Computed values

amorphous InGaZnO4 (cooled at 270 K/ps), O atom (bonded to 2 In, 1 Ga and 1 Zn at 1.85 to 2.40 Å), defect-free, quenched sample 8 | HSE06 on r²SCAN geometries (remark: such values missed their lab check; a learned potential made the glass; the sign means little, as η is near 1) | ¹⁷O quadrupolar coupling constant C_Q -3.69 MHz